DFT results

tetragonal Fe5Sb2Si [I4/mcm] by r2SCAN (remark: the magnetic order is undecided) => net magnetization 0.00 μB per atom
MgPt2Al2 [P-3m1] by HSE06 => enthalpy of formation -1.02 eV per atom
monoclinic C2NTi8 [C2/m], He_i defect by r2SCAN (remark: in a cell of 22 atoms) => He binding energy (one added atom) -2.21 eV, change in cell volume induced by one extra helium atom 3.7 Å³
tetragonal IrLaRuSi2(001) slab [I-4m2] by r2SCAN => surface formation energy 1.42 J m-2
monoclinic O5Pb2U [P2/c] by HSE06+D3 => computed band gap E_g 3.06 eV
CsHfReN4 [R-3m] by r2SCAN => density ρ 5.85 g/cm^3, decomposition energy ΔE_d (compound minus competing phases) 54 meV per atom, E_coh per atom 5.62 eV per atom
triclinic Bi3O8Sb [P-1] by r2SCAN => density ρ 8.84 g/cm^3, decomposition energy ΔE_d (compound minus competing phases) 4 meV per atom, E_coh per atom 3.95 eV per atom
orthorhombic CaNb2O4 [Cmcm] by r2SCAN => K_0 188 GPa
tetragonal ordered In0.5Al0.5Bi [I-42d] by r2SCAN+rVV10 => net magnetization 0.00 μB per atom
NdZnAsO [P4/nmm] by r2SCAN => density ρ 6.77 g/cm^3, decomposition energy ΔE_d (compound minus competing phases) -92 meV per atom
tetragonal AlIn2Sb3 [I-4m2] by r2SCAN+rVV10 => K_0 50 GPa
tetragonal Ba5O18Ta6 [P4/mmm] by r2SCAN => average volume per atom 13.8 Å³ per atom
monoclinic Cs2MgP2S6 [P21/c] by r2SCAN+rVV10 => K_0 20 GPa
YSc3C3 [R3c], (41-50) surface by r2SCAN (remark: perhaps lowered by a distortion) => surface formation energy 1.73 J m-2
hexagonal Ni2YZn3 [P6/mmm] by r2SCAN => net magnetization 0.00 μB per atom
monoclinic B4GaSiTa4 [P2/c] by r2SCAN => average volume per atom 11.7 Å³ per atom
rhombohedral ordered Mg0.5Zn0.5O [R-3m] by r2SCAN => average volume per atom 9.5 Å³ per atom
triclinic FeMo17NiS39Ti3 [P1] by r2SCAN => N(E_F) 0.14 per eV per atom
monoclinic Nb4Rh17Te4 [Cm] by r2SCAN => K_0 129 GPa
orthorhombic FeSb3Zr3(010) slab [Cmc21] by r2SCAN => surface formation energy 1.02 J m-2
rhombohedral Au2C2Hf2Ti [R-3m] by r2SCAN => net magnetization 0.00 μB per atom
monoclinic AsCd3Cl3 [Pm] by r2SCAN+rVV10 => K_0 21 GPa
hexagonal InMo2N10Ta7 [P-6m2] by r2SCAN+rVV10 => surface energy weighted by Wulff facet area fractions 1.83 J m-2, proportion of the equilibrium particle surface occupied by the dominant facet type 60 %, degree of flatness of the equilibrium particle shape 2.9, crystal elongation from the Wulff construction 1, ECS sphericity 0.73, formation energy of a 5-nanometer particle -0.946 eV per atom
trigonal ordered InSe0.25S0.75 [P3m1] by r2SCAN+rVV10 => shear modulus G 17 GPa, Young's modulus E 42 GPa